Calculated properties

With r²SCAN+U, we obtain for rhombohedral nickel(II) tellurite (NiTeO3) (R-3) a G-modulus of 20 GPa and an E-modulus of 49 GPa.
With DFT-r2SCAN, we obtain for GaInO3 II a G-modulus of 83 GPa and an E-modulus of 218 GPa.
With DFT-r2SCAN, we obtain for LiZnGaAs2 (Fdd2) a G-modulus of 46 GPa and an E-modulus of 111 GPa.
Calculations on cubic SrTe2 (Pa-3) with DFT-r2SCAN yield a G-modulus of 8 GPa and an E-modulus of 21 GPa.